formula & system & method & remark & adsorption energy for molecular (undissociated) adsorption, negative if favourable [eV] \\
\hline
β-Si3N4(0001) with 6.0 OH and 6.0 NH per nm² & Mo(CO)6 adsorbed, 1.50 nm² cell & r²SCAN+rVV10 & not checked against measurements; the slab has a lower form & -0.65 \\
bare Ru(0001) & TiCl4 adsorbed on a full inhibitor layer of acetylacetone (enol) (bound by Hacac → C5H7O2* + ½ H2; 2.5 per nm²), 1.57 nm² cell & optB88-vdW//r²SCAN+rVV10 & not checked against measurements & -0.85 \\
amorphous SiO2 film surface with an areal OH density of 4.1/nm² & Ge2H6 adsorbed, A = 1.45 nm² per cell & ωB97M-V//r²SCAN+rVV10 & not checked against measurements; one patch of a glass that a learned potential made; the slab has a lower form & -0.58 \\
m-ZrO2(-111) hydroxylated with 4.5 bridging OH nm⁻² & 3-hexyne adsorbed, A = 1.33 nm² per cell & rev-vdW-DF2//r²SCAN+rVV10 & not checked against measurements & -0.67 \\
bare Mo(110) surface & Mo(CO)6 adsorbed on a full inhibitor layer of benzenethiol (bound by PhSH → C6H5* + S* + ½ H2; 2.0 per nm²), A = 1.54 nm² per cell & r²SCAN+rVV10 & not checked against measurements & -0.51 \\
amorphous TiO2 film surface with an areal OH density of 4.1/nm² & 3-hexyne adsorbed, A = 1.46 nm² per cell & HSE06-D3(BJ)//r²SCAN+rVV10 & not checked against measurements; one patch of a glass that a learned potential made & -1.08 \\
bare W(110) surface & bis(cyclopentadienyl)dimethylhafnium adsorbed on a full inhibitor layer of acetylacetone (enol) (bound by Hacac → C5H7O2* + ½ H2; 2.7 per nm²), less one molecule per cell,, A = 1.48 nm² per cell & optB88-vdW//r²SCAN+rVV10 & not checked against measurements & -1.56 \\
native oxide of Co metal (wurtzite CoO(0001) model, 5.7 bridging OH groups per nm²) & tetrakis(dimethylamido)hafnium adsorbed on a full inhibitor layer of acetic acid (bound by AcOH + OH* → C2H3O2* + H2O; 5.7 per nm²), less one molecule per cell,, A = 1.40 nm² per cell & rev-vdW-DF2//r²SCAN+rVV10 & not checked against measurements; this method nearly closes the oxide's gap & -0.70 \\